First-principles data

r2SCAN's bands fitted to HSE06's (with spin-orbit coupling) gives LaCuOTe (P4/nmm) (temperature: 600, bands: hse06, doping: 19) a band gap of the bands used, in HSE06 with spin-orbit coupling, negative for an overlap of 2.00 eV.

r²SCAN predicts that Ti2Pd3 (Cmcm) has a formation energy of -0.62 eV/atom.

r2SCAN, from the optical spectrum predicts that Ni9SiSb2 (R-3m) has a plasma energy of the free electrons of 2.82 eV.

DD-r2SCANH with spin-orbit coupling predicts that Mg2CdSe3 (Cc) has a calculated band gap of 3.51 eV.

r²SCAN predicts that V8Ru (I4/mmm) has a net magnetic moment of 0.00 μB/atom.

r²SCAN predicts that NdRu2B2 (Fddd) has a bulk modulus of 185 GPa.

r2SCAN+rVV10 gives Ba5CdZn2 (I4/mcm) a formation energy of -0.16 eV/atom.

r2SCAN+rVV10 gives CuIn2AsTe2 (Cm) a bulk modulus of 53 GPa.